{"formula": "sinoite (disilicon dinitride oxide)", "case": "oxygen divacancy (v_O–v_O), energetically preferred configuration in each charge state", "xc": "r²SCAN", "remark": "the supercell may bias an open shell's anisotropy; not checked against measurements", "strain derivative of the defect formation energy, dE_f/dε, for biaxial tension in the (001) plane, q = -1, EF at the VBM [meV/%]": 375, "formation energy strain slope, uniaxial tension ∥ [100], q = -1, EF − E_VBM = 0 [meV/%]": 289}
{"formula": "monoclinic indium gallium zinc oxide", "sg": "P2/m, no. 10", "case": "Pt at the Ga position (Pt_Ga), cation-ordered structure, lowest-energy configuration for each charge state", "xc": "DD-r²SCAN", "remark": "the supercell may bias an open shell's anisotropy; not checked against measurements", "biaxial strain coefficient of the formation energy, (001) plane, tensile strain positive, charge state q = 0 [meV/%]": -109, "strain derivative of the defect formation energy under uniaxial tension along [100], charge state 0 [meV/%]": 35}
{"formula": "β-Si3N4", "sg": "P63/m", "case": "Ga on Si's site, in its lowest form at each charge", "xc": "DD-r²SCAN", "remark": "the supercell may bias an open shell's anisotropy; not checked against measurements", "biaxial strain coefficient of the formation energy, (001) plane, tensile strain positive, charge state q = 0 [meV/%]": -222, "strain derivative of the defect formation energy for uniaxial stress along [100] (tensile strain positive), charge state 0, minimum over defect orientations [meV/%]": -81, "highest slope of formation energy vs. tensile strain among defect orientations, uniaxial stress along [100], charge 0 [meV/%]": -33}
{"formula": "α-quartz silicon(IV) oxide", "sg": "P3₂21, no. 154", "case": "P–O defect pair (P_Si–Oᵢ), energetically preferred configuration in each charge state", "xc": "r²SCAN", "remark": "the supercell may bias an open shell's anisotropy; not checked against measurements", "biaxial strain coefficient of the formation energy, (001) plane, tensile strain positive, charge state q = 0 [meV/%]": -19, "strain derivative of the defect formation energy for uniaxial stress along [100] (tensile strain positive), charge state 0, minimum over defect orientations [meV/%]": -10, "highest slope of formation energy vs. tensile strain among defect orientations, uniaxial stress along [100], charge 0 [meV/%]": -6}
{"formula": "θ-aluminium oxide", "sg": "C2/m, no. 12", "case": "missing Al atom (v_Al), energetically preferred configuration in each charge state", "xc": "HSE", "remark": "the supercell may bias an open shell's anisotropy; not checked against measurements", "strain derivative of the defect formation energy, dE_f/dε, for biaxial tension in the (001) plane, q = -1, EF at the VBM [meV/%]": 169, "formation energy strain slope, uniaxial tension ∥ [100], q = -1, EF − E_VBM = 0 [meV/%]": 9}
{"formula": "monoclinic HfO2", "sg": "P21/c", "case": "Ti on Hf's site next to interstitial N, in its lowest form at each charge", "xc": "HSE", "remark": "the supercell may bias an open shell's anisotropy; not checked against measurements", "strain derivative of the defect formation energy, dE_f/dε, for biaxial tension in the (001) plane, q = +2, EF at the VBM [meV/%]": -14, "formation energy strain slope, uniaxial tension ∥ [100], q = +2, EF − E_VBM = 0 [meV/%]": 32}
{"formula": "monoclinic Ga2O3", "case": "Tc on Ga's site, in its lowest form at each charge", "xc": "HSE", "remark": "the supercell may bias an open shell's anisotropy; not checked against measurements", "biaxial strain coefficient of the formation energy, (001) plane, tensile strain positive, charge state q = 0 [meV/%]": -92, "strain derivative of the defect formation energy under uniaxial tension along [100], charge state 0 [meV/%]": -9}
{"formula": "rutile germanium oxide", "case": "Ru at the Ge position (Ru_Ge), energetically preferred configuration in each charge state", "xc": "DD-r²SCAN", "remark": "the supercell may bias an open shell's anisotropy; not checked against measurements", "strain derivative of the defect formation energy, dE_f/dε, for biaxial tension in the (001) plane, q = -1, EF at the VBM [meV/%]": -90, "formation energy strain slope, uniaxial tension ∥ [100], q = -1, EF − E_VBM = 0 [meV/%]": -24}
{"formula": "monoclinic zirconium oxide", "case": "Co at the Zr position (Co_Zr), energetically preferred configuration in each charge state", "xc": "HSE", "remark": "the supercell may bias an open shell's anisotropy; not checked against measurements", "strain derivative of the defect formation energy, dE_f/dε, for biaxial tension in the (001) plane, q = -1, EF at the VBM [meV/%]": 61, "formation energy strain slope, uniaxial tension ∥ [100], q = -1, EF − E_VBM = 0 [meV/%]": -5}
{"formula": "bixbyite In2O3", "sg": "Ia-3", "case": "Ir on In's site, in its lowest form at each charge", "xc": "HSE", "remark": "the supercell may bias an open shell's anisotropy; not checked against measurements", "biaxial strain coefficient of the defect formation energy ((001) plane, tensile positive), lowest value over all orientations, charge state +1, Fermi energy at the valence-band edge [meV/%]": 51, "upper bound over defect orientations of the formation energy change per unit tensile biaxial strain in the (001) plane, charge +1, Fermi level at VBM [meV/%]": 79, "strain derivative of the defect formation energy for uniaxial stress along [110] (tensile strain positive), charge state +1, EF at the VBM, minimum over defect orientations [meV/%]": 16, "upper limit over orientations of the formation energy vs. tensile strain slope, uniaxial stress along [110], charge +1, Fermi energy at the valence band edge [meV/%]": 32}
{"formula": "anatase (titanium(IV) oxide)", "case": "Co at the Ti position (Co_Ti), energetically preferred configuration in each charge state", "xc": "DD-r²SCAN", "remark": "the supercell may bias an open shell's anisotropy; not checked against measurements", "strain derivative of the defect formation energy, dE_f/dε, for biaxial tension in the (001) plane, q = -2, EF at the VBM [meV/%]": -172, "formation energy strain slope, uniaxial tension ∥ [100], q = -2, EF − E_VBM = 0 [meV/%]": -69}
{"formula": "monoclinic ordered Hf₀.₅Zr₀.₅O₂", "sg": "Pc, no. 7", "case": "Ti–H defect pair (Ti_Hf–Hᵢ), atomically ordered alloy, global-minimum geometry for each charge state q", "xc": "r²SCAN", "remark": "the supercell may bias an open shell's anisotropy; not checked against measurements", "strain derivative of the defect formation energy, dE_f/dε, for biaxial tension in the (001) plane, q = -2, EF at the VBM [meV/%]": -1, "formation energy strain slope, uniaxial tension ∥ [100], q = -2, EF − E_VBM = 0 [meV/%]": 67}